{"compound": "alpha-gallium nitride", "system": "Be incorporated on the Ga sublattice neighboring the F interstitial, charge -1, Cs symmetry, local vibrational mode: the 6th highest of 7, in a phonon gap", "method": "r2SCAN meta-GGA", "remark": "its lab check passed, but had no case like this", "mode frequency (harmonic) [cm⁻¹]": 483}
{"compound": "β-Si3N4(0001) with 6.0 NH2 and 6.0 NH per nm²", "system": "band of the antisymmetric Si-N stretch of NH bonded to two Si (3 modes per cell) at the reacting site before the step N-H* + HfI4 → N-HfI3* + HI, 1.5 nm² cell", "method": "r²SCAN+rVV10", "remark": "such values missed their lab check in r2SCAN+rVV10; less sure, as it couples to atoms that were held", "intensity-weighted average harmonic wavenumber [cm⁻¹]": 951}
{"compound": "α-Al2O3", "space_group": "R-3c", "system": "N on O's site next to Zr on Al's site, charge 0, C1 symmetry, local vibrational mode: the only one, mainly a stretch of Zr-N", "method": "HSE06 at r²SCAN's lattice", "remark": "its lab check passed, but had no case like this", "mode frequency (harmonic) [cm⁻¹]": 978}
{"compound": "hydroxylated m-HfO2(-111) (2.3 terminal OH and 2.3 μ-OH per nm²)", "system": "loss peak (mostly the O-H stretch of OH bonded to two Hf) in the infrared difference spectrum (after less before, reacting groups only, field normal to the surface, 20 cm-1 line width) of the step O-H* + O-Hf(OH)3* → (O)2Hf(OH)2* + H2O (earlier: HfCl4 binds at O-H and loses Cl as HCl, then H2O replaces the grafted group's Cl with OH, releasing HCl (three times)), 1.3 nm² cell", "method": "r²SCAN+rVV10", "remark": "such values missed their lab check in r2SCAN+rVV10; the product may have lower forms", "harmonic normal-mode frequency [cm⁻¹]": 3777}
{"compound": "α-quartz SiO2(0001) with 9.7 geminal silanols per nm²", "system": "band of the Si-O stretch of OH bonded to Si (mixed with the bend of OH bonded to Si; motion of the slab's own bonds; the lower in wavenumber of 2 such; one mode per cell) at the reacting site after the step O-H* + HfCl4 → O-HfCl3* + HCl, 1.4 nm² cell", "method": "rev-vdW-DF2", "remark": "such values missed their lab check in r2SCAN+rVV10; the product may have lower forms; less sure, as it couples to atoms that were held", "harmonic normal-mode frequency [cm⁻¹]": 887}
{"compound": "clean p(2×2)-reconstructed Si(100) surface with asymmetric dimers", "system": "gain peak (mostly the antisymmetric C-H stretch of CH3 bonded to N; the higher in wavenumber of 2 such) in the infrared difference spectrum (after less before, reacting groups only, field normal to the surface, 20 cm-1 line width) of the step HfCp(NMe2)3 → Hf(C5H5)(NMe2)2* + NMe2*, 1.2 nm² cell", "method": "r²SCAN+rVV10", "remark": "the product may have lower forms", "harmonic normal-mode frequency [cm⁻¹]": 3102}
{"compound": "bare Mo(110)", "system": "loss peak (mostly the rock of CH3 bonded to N) in the infrared difference spectrum (after less before, reacting groups only, field normal to the surface, 20 cm-1 line width) of the step NMe2* → NMe* + CH3* (earlier: NMe2 is adsorbed alone), 1.1 nm² cell", "method": "r²SCAN+rVV10", "remark": "such values missed their lab check in r2SCAN+rVV10; the product may have lower forms", "harmonic normal-mode frequency [cm⁻¹]": 1195}
{"compound": "cubic aluminum arsenide", "system": "C incorporated on the As sublattice neighboring the H interstitial, charge 0, C3v symmetry, local vibrational mode: the highest of 9, mainly a stretch of C-H", "method": "PBEsol at r²SCAN's lattice", "harmonic wavenumber for a supercell of 64 lattice sites with single-k-point sampling [cm⁻¹]": 2708}